Calculated properties

Crystal & Symmetry & System & Theory & Remark & Result \\
\hline
rhombohedral Lu$_{2}$ZnTiO$_{6}$ & R-3 & lattice parameters set to La$_{2}$ZnTiO$_{6}$ values & GGA-PBEsol & without LO-TO splitting & highest phonon wavenumber at q = 0 (without LO–TO splitting) 657 cm^-1 \\
tetragonal PtZnC$_{4}$N$_{4}$ & P4$_{2}$/mcm & - & PET-OMAD-S+D3(BJ) (machine-learned potential) & without LO-TO splitting & highest phonon wavenumber at q = 0 (without LO–TO splitting) 2252 cm^-1 \\
rhombohedral ordered AlP$_{0.5}$As$_{0.5}$ & R-3m & - & r²SCAN & - & ΔH$_{f}$ -0.36 eV per atom \\
monoclinic KLi$_{2}$LaAs$_{2}$ & C2/m & - & r²SCAN & - & volume 24.8 Å³/atom \\